| Formula | Space group | System | Method | Result |
|---|---|---|---|---|
| tetragonal GaMgPd2 | P4/mmm, No. 123 | Li_Ga, 1 out of 8 | r2SCAN meta-GGA | substitution energy 0.1 eV |
| orthorhombic F2OV | Pnn2, No. 34 | - | LDA+U | calculated widest gap near the Fermi level 1.260 eV; calculated gap between filled and empty levels 1.177 eV |